Calculated properties

Within the study of adsorption in HSE06+D4 (starting from r2SCAN+rVV10's structures), a (100)-oriented monoclinic Ag2HgSnTe2Se2 surface in C2 is found to have a sulfur adsorption energy E_ads at the HSE06-D4 level of 0.87 eV.
cubic Rb3Zn4InF12 in Im-3m was studied in HSE06, where its calculated E_gap with SO coupling equals 4.75 eV.
Within r²SCAN, a (105)-oriented tetragonal La4O5Te surface in I-4m2 (remark: may be polar) is found to have a surface energy γ of 0.7 J/m2.
Within r²SCAN, orthorhombic Zr3Co4Ge4 in Immm is found to have an average volume per atom of 15 Å³/atom.
rhombohedral LaIn3(BO3)4 in R32 was studied in r²SCAN, where its total magnetic moment per atom equals 0.0 μ_B/atom.
Within rev-vdW-DF2, monoclinic CaMo2SiO4(PO4)2 in C2/c is found to have an average volume per atom of 14 Å³/atom.
hexagonal Zn2Ti3O8 in P6_3mc was studied in r²SCAN, where its heat of formation equals -2.8 eV per atom.
orthorhombic Pt35SnS36 in Pmm2 was studied in HSEsol, where its total magnetic moment per atom equals 0.0 μ_B/atom.
Within HSE06, Mg5Zn14AlO(OH)20F19 in P1 is found to have a calculated energy gap of 4.8 eV.
tetragonal K2BaGa4Si8Te24 in P422 was studied in r2SCAN+rVV10, where its calculated density equals 4.47 g/cm3, its signed distance to the hull of all other phases (positive above) equals 31 meV atom⁻¹ and its energy of cohesion equals 3.31 eV per atom.
K2MnBAsO6 in P21 was studied in r2SCAN+U, where its calculated density equals 3.16 g/cm3 and its signed distance to the hull of all other phases (positive above) equals 46 meV atom⁻¹.
Within r²SCAN, monoclinic Sc2TiO5 in P2_1/c is found to have a shear modulus μ of 71 GPa and a Young's modulus E of 187 GPa.
Within r2SCAN+rVV10, a (20-3)-oriented monoclinic MnSb2S4 surface (remark: may be polar) is found to have a surface energy γ of 0.4 J/m2.
a (001)-oriented triclinic Mg3Zn16AlO(OH)20F19 surface in P1 was studied in r²SCAN, where its surface energy γ equals 0.7 J/m2.
Within r²SCAN, tetragonal BaMn3Co8Ge3As2 in P-4m2 is found to have a calculated density of 7.63 g/cm3, a signed distance to the hull of all other phases (positive above) of 91 meV atom⁻¹, an energy of cohesion of 4.23 eV per atom and a D(EF) of 0.42 per eV per atom.
trigonal CuZn2RhO4 in P-3m1 was studied in HSE06, where its calculated energy gap equals 2.6 eV.
a (102)-oriented monoclinic LiSrAlN2 surface in P2_1/c was studied in r²SCAN, where its E_vac − E_VBM equals 2.7 eV.
Within r²SCAN, Li2Pt2Ti2O9 in P-3c1 is found to have a bulk modulus K of 119 GPa.
Within HSE06, hexagonal magnesium sulphide in P6_3/mmc is found to have a calculated energy gap of 3.2 eV.
Within HSEsol, rhombohedral Cs16Ag7Bi8InBr48 in R-3 is found to have a total magnetic moment per atom of 0.0 μ_B/atom.
cubic strontium titanium oxide was studied in r2SCAN+rVV10, where its total magnetic moment per atom equals 0.0 μ_B/atom.
Within r2SCAN+U, at the ground state's structure, monoclinic calcium aluminum silicon nitride in Cc is found to have an estimated energy separation from the Ce³⁺ 5d state to the conduction band minimum of 1.00 eV.
cadmium tin diphosphide chalcopyrite was studied in r²SCAN, where its bulk modulus K equals 65 GPa.
trigonal GdHf16Ta(CN2)9N18 in P3 was studied in r²SCAN, where its shear modulus μ equals 31 GPa and its Young's modulus E equals 86 GPa.